DFT results

| Crystal | Symmetry | Case | Theory | Remark | Result |
|---|---|---|---|---|---|
| AlN | - | vacancy-B pair (V_N–B_Al), spin-polarized, total moment 0 μB at charge state +3 and 1 μB at charge state +2 | DD-r2SCAN | - | triple donor level (3+/2+) above E_v 1.80 eV; triple donor level (3+/2+) below E_c 4.85 eV |
| self-trapped holes (a peroxide at charge +2) in amorphous Ga-Zn oxide (Ga:Zn = 1:1) | - | E_F at the bottom of the conduction band, pristine film as reference | DD-PBE0 | a learned potential made the glass; not checked against measurements, and a related check on crystals missed | site standard deviation of E_f(q = +2) at E_F = VBM 0.48 eV |
| GaN | - | S-Fe pair (S_N–Fe_Ga), charge 0, spin 2, about Cs symmetry, nucleus: N with 4 Ga at 1.96 to 1.97 Å, 2.8 Å from the atom with the most spin | HSE06 hybrid DFT | - | ¹⁴N isotropic hyperfine coupling constant 3.12 MHz; ¹⁴N anisotropic hyperfine constant b (A∥ = a + 2b) 0.44 MHz; ¹⁴N quadrupole coupling constant e²qQ/h 0.15 MHz; asymmetry parameter η 0.67; integrated spin magnetization in the atom's Voronoi volume 0.026 electrons; N_s↑ − N_s↓ in the atom's PAW sphere 0.004 electrons |
| Ge(100)-(2×1), with one OH and one H on each dimer, and every OH on the same side of the row | - | surface Ge atom (bonded to 3 Ge, and to Cl of the adsorbate; 1.7 Å below the adsorbate-free surface's top heavy atom) beside reacted BCl3 (split into BCl2HO (with OH from the slab, with no bond to the surface) and Cl (on Ge)), coverage 0.78 per nm² | HSE06 ΔSCF on r2SCAN+rVV10 geometries | its lab check passed, but had no case like this; a 3p hole stands in for the 3d one; other products may be lower | Ge 3d5/2 core-level binding energy (CLBE, from the surface's pre-adsorption vacuum level, aligned to one measured peak) 34.58 eV; Ge 3d5/2 core-level shift with respect to the substrate line 0.62 eV |
| GaAs | - | vacancy-O pair (V_Ga–O_As), spin-polarized, total moment 2 μB at charge state 0 and 1 μB at charge state -1 | r2SCAN + one-dimensional multiphonon theory with HSE06 coupling | from an extrapolated curve; near or past the s-wave limit, so it only shows fast capture; such values missed their lab check badly, and real capture can be far faster | σ_p (direct multiphonon, 300 K, q = -1) 1.3e-13 cm² |
| NiAl | Pm3̄m | vacancy-assisted Ca migration, Ca substituting for Ni together with an Ni vacancy as the initial state, whose lowest-energy solute-vacancy complex places Ca on an Al site | optB86b-vdW on r2SCAN geometries | not checked against measurements; an upper bound; activation energies built on it missed their lab check | E_m (3D) 2.52 eV; energy of the highest solute–vacancy exchange transition state above the lowest-energy solute–vacancy pair 0.63 eV |
| monoclinic ZrO₂ | - | Ga-C pair (Ga_Zr–C_O), charge +2, spin 1/2, on the O site with 3 Zr at a mean 2.09 Å, about C1 symmetry, nucleus: Ga with 1 C at 1.90 Å and 4 O at 1.93 to 2.04 Å, part of the defect, 1.9 Å from the atom with the most spin | HSE06 hybrid DFT | the isotropic part lacks core polarization | isotropic hyperfine parameter a(⁶⁹Ga) 307 MHz; anisotropic part (A∥ − a_iso)/2 of the ⁶⁹Ga hyperfine interaction 15.1 MHz |
| amorphous In-Ga oxide (In:Ga = 3:1) | - | In atom (bonded to 5 O; 3.11 Å from the defect) at interstitial H (charge +1; as a hydroxyl; nearest metals In at 2.6 Å, Ga at 2.6 Å, Ga at 2.7 Å, In at 2.9 Å and In at 2.9 Å) | HSE06 on r2SCAN geometries | such values missed their lab check, which had only other elements; a learned potential made the glass | ¹¹⁵In quadrupolar coupling constant C_Q -100 MHz |